{"formula": "As2GaN3", "sg": "Pm", "xc": "PBEsol", "mean distance from the As site to its 4 nearest neighbours [Å]": 2.164}